Simulation summary

Zn3AsI3 in Pmm2 by r2SCAN+rVV10 → mh* along the lightest direction 0.17 m0, hole effective mass in the heaviest direction 43.99 m0, DOS effective mass md* for holes 1.32 m0, energy separation between the highest and second-highest valence bands at the VBM k-point 0.69 eV, smallest energy separation to the next band among states near the valence band maximum 0.31 eV, energy separation between the VBM and the opposite-spin valence band edge 0.00 eV
tetragonal Mg1 O5 Zn4 in No. 87 by r2SCAN → mh* along the lightest direction 0.70 m0, hole effective mass in the heaviest direction 2.22 m0, energy separation between the VBM and the opposite-spin valence band edge 0.00 eV, energy separation between the highest and second-highest valence bands at the VBM k-point 0.22 eV